1. rhombohedral ordered Mg0.75Zn0.25Se (R-3m), (11-20) face, 5.7 Å film: PBE+D3(BJ) (remark: doubtful: it includes the strain energy of another functional's geometry) surface energy 1.18 J/m2
2. monoclinic ordered Zr0.5Ti0.5Si2 (P21/m), (010) face, 5.4 Å film: PET-MAD-S 1.6 (machine-learned potential) surface energy 1.83 J/m2
3. LiTaO3 (Cmcm), (010) surface, 3.8 Å film: DFT-PBEsol surface energy 3.19 J/m2
4. monoclinic GeSiN2O (P21), (100) face, 19.2 Å film: DFT (LDA) (remark: doubtful: it includes the strain energy of another functional's geometry) surface energy 1.85 J/m2
5. orthorhombic Ta2NbGe6 (tantalum niobium germanide) (C222), (001) face, 13.6 Å film: PET-OMAD-S (machine-learned potential) surface energy 1.76 J/m2
6. rhombohedral InCu3O2 (indium copper oxide) (R-3m), (0001) face, 13.0 Å film: DFT-PBEsol surface energy 0.11 J/m2
7. CsSrBr3 (Pnma), (001) surface, 16.2 Å film: SevenNet-l3i5 (machine-learned potential) surface energy 0.15 J/m2
8. Cu2Sb-type AlMnGe (P4/nmm), (100) face, 3.8 Å film: optB86b-vdW (remark: doubtful: it includes the strain energy of another functional's geometry) surface energy 1.64 J/m2
9. orthorhombic MgHgZnTe3 (magnesium mercury zinc telluride) (Imm2), (100) face, 4.5 Å film: DFT-PBE (remark: doubtful: it includes the strain energy of another functional's geometry) surface energy 0.22 J/m2
10. beta-SrSi2, (100) face, 4.4 Å film: rev-vdW-DF2 (remark: doubtful: it includes the strain energy of another functional's geometry) surface energy 1.00 J/m2
11. trigonal BaCaGa4P4 (barium calcium gallium phosphide) (P-3m1), (11-20) face, 3.9 Å film: PET-MAD-S 1.6 (machine-learned potential) surface energy 0.61 J/m2
12. chalcopyrite ZnGeAs2, (110) face, 6.1 Å film: optB86b-vdW (remark: doubtful: it includes the strain energy of another functional's geometry) surface energy 0.78 J/m2
13. tetragonal HfZr2N3 (hafnium zirconium nitride) (I4/mmm), (001) face, 20.6 Å film: DFT-PBE surface energy 1.44 J/m2
14. monoclinic Ni-In-Bi compound Ni3In2Bi2 (C2/m), (001) face, 15.4 Å film: PET-OMat-S (machine-learned potential) surface energy 0.68 J/m2
15. tetragonal TeSe (P4/mmm), (001) face, 9.4 Å film: PET-OMat-S (machine-learned potential) surface energy 0.05 J/m2
16. tetragonal Ga3NAs2 (I-4m2), (100) face, 7.6 Å film: RPBE (remark: doubtful: it includes the strain energy of another functional's geometry) surface energy 0.35 J/m2